Calculated properties

Crystal, Symmetry, Method, ΔEf [eV atom⁻¹]
PdNi4W, F-43m, r2SCAN, 0.0
Pm2NdTl3Te6, C2/m, r2SCAN+rVV10, -1.3
AlCuNiSc, F-43m, r2SCAN, -0.5
VRhGa2, Fm-3m, r2SCAN, -0.5